{"formula": "N dangling bond (backed by two Si) near the interface of SiO2 on Si3N4 (model 2)", "case": "1.6 angstroms inside the Si3N4 (amorphous) from interface 2", "xc": "HISS", "remark": "one site in one model; shallow levels aren't counted", "lowest-formation-energy charge state with the Fermi level at the valence band edge of amorphous Si3N4 [e]": 0.00, "most stable charge state when E_F lies at the CBM of a-Si3N4 [e]": -1}